## iron antimonate (FeSbO4) (#88), at p = 6 GPa
HSE06 results
magnetization M: 0.83 μ_B/atom

## FeNi4SnZn2 (#123), same cell size and shape as FeIr4Zn2Sn
HSE06 results
magnetization M: 0.75 μ_B/atom